α-cristobalite SiO₂(101) surface with 4.9 single silanol groups per nm², band of the Si-O stretch of O bonded to Hf and Si (mixed with the Hf-O stretch of O bonded to Hf and Si; one mode per cell) at the reacting site before the step Hf-O-H* + HfCl4 → Hf-O-HfCl3* + HCl (earlier: HfCl4 binds at O-H and loses Cl as HCl, then H2O replaces the grafted group's Cl with OH, releasing HCl (three times)), lateral cell size 1.6 nm²
functional: r²SCAN+rVV10
remark: not checked against measurements
infrared intensity per cell for polarization perpendicular to the surface: 490 km/mol